First-principles data

Zr2SeS2 (#12); r²SCAN+rVV10; shear modulus: 48 GPa; Young's modulus: 121 GPa
Nb36CrSi23 (#25); PBEsol; shear modulus: 120 GPa; Young's modulus: 302 GPa
MgV4O8 (#2); r²SCAN+U; shear modulus: 61 GPa; Young's modulus: 154 GPa
LaPt3Zn2 (#191); r2SCAN; shear modulus: 72 GPa; Young's modulus: 188 GPa